Simulation summary

1. tantalum trialuminide (TaAl3) [I4/mmm, tetragonal], D0₂₂ structure, hydrostatic tension: GGA-PBEsol (remark: not checked against measurements) ideal strength under isotropic triaxial tension (first maximum of the Cauchy stress) 23.6 GPa, mean linear engineering strain corresponding to the ideal strength 16 %